The point defect Ga(Al) in alpha-aluminum(III) oxide (R-3c) (charge +1, spin 1/2, about C1 symmetry, nucleus: Al with 6 O at 1.85 to 1.97 Å, 3.33 Å from the atom with the most spin) was studied in PBEsol on HSE06 geometries (remark: the isotropic part lacks core polarization), where its isotropic hyperfine parameter a for ²⁷Al equals -7.22 MHz and its ²⁷Al anisotropic hyperfine constant b (A∥ = a + 2b) equals 0.64 MHz.